Computed values

At the LAK + Boltzmann transport with a constant relaxation time level, Ti2Cu [I4/mmm] (r2SCAN structure) (remark: the same calculation in r2SCAN missed its lab check on Hall coefficients for a constant mean free path) shows an ordinary weak-field Hall coefficient at 295 K (negative if electron-like) (field along a) of 7.04 ×10⁻¹⁰ m³/C, an ordinary weak-field Hall coefficient at 295 K (negative if electron-like) (field along c) of 0.850 ×10⁻¹⁰ m³/C and an ordinary weak-field Hall coefficient at 295 K (negative if electron-like) (averaged over directions) of 4.97 ×10⁻¹⁰ m³/C.
At the RPBE//r2SCAN+rVV10 level, the removal of one surface atom as H2O(g) on hydroxylated rutile SnO2(110), with 4.7 terminal OH and 4.7 bridging OH per nm², after adsorbing 1.6 HF per nm² (1.29 nm² cell) (remark: not checked against measurements; an upper bound; sensitive to the slab's thickness) shows a removal energy (at the easiest site found, with any ligands taken from the surface) of 0.41 eV.
According to LAK on r2SCAN geometries, an O atom (bonded to 1 In, 1 Ga and 2 Zn at 1.96 to 2.17 Å) in amorphous oxide with a metal composition of In:Ga:Zn = 4:2:3 (defect-free, quenched sample 2) (remark: such values missed their lab check; a learned potential made the glass) has a quadrupole coupling C_Q of ¹⁷O of 2.06 MHz.
At the PBEsol ΔSCF on r2SCAN+rVV10 geometries level, a C atom (in a molecule with no bond to the surface; bonded to 3 H and N; one of 3 alike) of intact adsorbed NMe3 on TiN(111), with a full layer of O in the places of the next N, and H on one O in three (coverage 1.08 per nm²) (remark: not checked against measurements; an idealized termination; the hole is probably overscreened in this small cell; a charge-transfer final state, so the main line may lie higher) shows a core-level C 1s binding-energy shift (relative to C bonded to 3 H and N in gaseous NMe3, after adding the adsorbate-free surface's work function) of -0.24 eV.
At the hybrid DFT (HSE06) level, V_O defect in the interface region of a-HfO2 on a-In3GaZn2O8 (2.9 Å into the amorphous In3GaZn2O8 from interface 1) (remark: one site in one model; one charge is only metastable; the glass itself may hold the carrier; includes a wider rearrangement of the stack; a lower structure may be missing; this method missed its lab check) shows a transition level above valence band of amorphous In3GaZn2O8 (+2/+1) of 2.88 eV and a transition level above valence band of amorphous In3GaZn2O8 (+2/0) of 2.60 eV.
According to harmonic transition-state theory on rev-vdW-DF2, CH3CH2CH2C(ads) → CH3CH2CHC(ads) + H(ads) on Al-terminated Al3Ti(110) (remark: this method missed its lab check on barriers) has a log10 of the forward rate constant in s⁻¹ (200 °C) of 8.0, a log10 of the forward rate constant in s⁻¹ (300 °C) of 8.9, a log10 of the forward rate constant in s⁻¹ (400 °C) of 9.5 and a log10 of the backward rate constant in s⁻¹ (300 °C, per site at unit coverages) of 10.3.
According to optB88-vdW//r2SCAN+rVV10, the reaction HfCl4 → HfCl3* + Cl* at a full inhibitor layer of 2,2,6,6-tetramethyl-3,5-heptanedione (enol) (bound by Hthd → C11H19O2* + ½ H2; 1.3 per nm²), less one molecule per cell, on clean (110) facet of W (1.48 nm² cell) (remark: not checked against measurements) has a transition-state energy (relative to the separated reactants) of -2.71 eV, an activation barrier (from the adsorbed state) of 0.25 eV, a shift of the transition-state energy by the inhibitor (inhibited less uninhibited surface, each at its best site) of -0.26 eV and a reaction energy (from the separated reactants to the adsorbed products) of -2.79 eV.
According to transition-state theory on HSE06-D3(BJ)//r2SCAN+rVV10, the reaction O-[C3H9Si]* + Hf(NEtMe)4 → O-Hf(NEtMe)3* + [C3H9Si]NEtMe (Hf(NEtMe)4 = tetrakis(ethylmethylamido)hafnium) at a full inhibitor layer of (dimethylamino)trimethylsilane (bound by SiMe3(NMe2) + H* → SiC3H9* + C2H7N; 2.8 per nm²), less one molecule per cell, on non-crystalline SiO2 with 4.1 surface OH groups per square nanometer (1.45 nm² cell, gas at 10 Pa) (remark: not checked against measurements; one patch of a glass that a learned potential made; other bonds change too; the slab has a lower form; with estimated vibrations) has a log10 of the net rate per site in s⁻¹, ignoring competing reactions (150 °C) of -28.4, a log10 of the net rate per site in s⁻¹, ignoring competing reactions (250 °C) of -24.5 and a log10 of the net rate per site in s⁻¹, ignoring competing reactions (350 °C) of -21.8.
According to RPBE on r2SCAN+rVV10 geometries, a shorted capacitor of tetragonal (P4mm) PbTiO3 (001) between RuO2-ended SrRuO3(001) electrodes (17 cation planes thick, ending in PbO, at -1% biaxial strain, cubic perovskite SrRuO3 strained to fit the film, abrupt single-domain model) (remark: not checked against measurements; sensitive to spin; carriers spilled into the film in r2SCAN+rVV10, so barriers and fields reflect a pinned band edge, not the interface) has an out-of-plane electric field in the film (negative if it opposes the polarization) of -4.1 MV/cm.
At the DFT (r2SCAN) level, O on the N site in sinoite (Si2N2O) (charge +1) (remark: such values missed their lab check) shows an initial-state O 1s binding-energy shift from the perfect crystal (one atom 0.0 Å from the defect's centre) of 3.18 eV, an initial-state O 1s binding-energy shift from the perfect crystal (one atom 2.6 Å from the defect's centre) of 1.03 eV, an initial-state O 1s binding-energy shift from the perfect crystal (mean over 2 atoms 2.7 Å from the defect's centre) of 0.99 eV, an initial-state N 1s binding-energy shift from the perfect crystal (one atom 2.7 Å from the defect's centre) of 0.91 eV and an initial-state N 1s binding-energy shift from the perfect crystal (mean over 5 atoms 2.8 Å from the defect's centre) of 0.91 eV.
According to r2SCAN with semicore states, an O atom (bonded to 1 In, 1 Ga and 1 Zn at 1.84 to 2.22 Å) in amorphous InGaZnO4 quenched at 3 K/ps (defect-free, quenched sample 3) (remark: such values missed their lab check; a learned potential made the glass) has a quadrupole coupling C_Q of ¹⁷O of -2.86 MHz.
According to CCSD(T)//ωB97X-D3(BJ), the gas-phase DI channel e⁻ + RuO4 → 2e⁻ + RuO3⁺ + O (remark: not checked against measurements; some of this molecule's thresholds have a large triples correction; spin-contaminated) has a thermochemical threshold energy at 0 K of 14.85 eV.